DFT results

fifth transition state in the aqueous cleavage of the Si-Si bond of SiH(NH2)2-SiH3 (a cluster model of silicon-rich nitride) by water, 3 further explicit waters, in pure water, associative path; at this point: H transfer / ωB97M-V/SMD//B3LYP-D4 / IAO partial charge of the central Si 1.57 e / IAO partial charge of the leaving silicon atom -0.03 e